{"compound": "tetragonal LaZnPO", "space_group": "P4/nmm", "system": "C incorporated on the P sublattice (CP)", "method": "HSE06 hybrid DFT", "remark": "further charges may be stable", "(0/−) level relative to the valence band maximum [eV]": 0.56, "(0/−) level's depth below the conduction band minimum [eV]": 0.87}